Simulation summary

* Zr2SbON3 (P-3m1): diffusion Monte Carlo on cohesion (with LDA's fixed nodes, against r2SCAN) correction by diffusion Monte Carlo to the cohesive energy 0.13 eV per atom
* monoclinic Mg5Be7As8 (C2/m): diffusion Monte Carlo on cohesion (with LDA's fixed nodes, against r2SCAN+rVV10) correction by diffusion Monte Carlo to the cohesive energy -0.35 eV per atom
* orthorhombic Be3B2C (Pnma): diffusion Monte Carlo on cohesion (with LDA's fixed nodes, against r2SCAN) correction by diffusion Monte Carlo to the cohesive energy -0.32 eV per atom
* monoclinic B2N2Se (P2): diffusion Monte Carlo on cohesion (with LDA's fixed nodes, against r2SCAN) correction by diffusion Monte Carlo to the cohesive energy -0.01 eV per atom
* monoclinic ScPS4 (C2/c): diffusion Monte Carlo on cohesion (with LDA's fixed nodes, against r2SCAN+rVV10) correction by diffusion Monte Carlo to the cohesive energy -0.22 eV per atom
* LiZrON (Cmcm): diffusion Monte Carlo on cohesion (with LDA's fixed nodes, against r2SCAN+rVV10) correction by diffusion Monte Carlo to the cohesive energy -0.03 eV per atom
* monoclinic SiB12C2 (Cm): diffusion Monte Carlo on cohesion (with LDA's fixed nodes, against r2SCAN) correction by diffusion Monte Carlo to the cohesive energy -0.14 eV per atom
* rhombohedral Be6SiC4 (R3m): diffusion Monte Carlo on cohesion (with LDA's fixed nodes, against r2SCAN) correction by diffusion Monte Carlo to the cohesive energy -0.24 eV per atom
* triclinic Si3B22C4 (P1): diffusion Monte Carlo on cohesion (with LDA's fixed nodes, against r2SCAN) correction by diffusion Monte Carlo to the cohesive energy -0.14 eV per atom
* LiCl (P63/mmc): diffusion Monte Carlo on cohesion (with LDA's fixed nodes, against r2SCAN) correction by diffusion Monte Carlo to the cohesive energy 0.11 eV per atom
* orthorhombic BaSi2: diffusion Monte Carlo on cohesion (with LDA's fixed nodes, against r2SCAN) correction by diffusion Monte Carlo to the cohesive energy -0.12 eV per atom
* Al3SiBC4 (R3m): diffusion Monte Carlo on cohesion (with LDA's fixed nodes, against r2SCAN) correction by diffusion Monte Carlo to the cohesive energy -0.02 eV per atom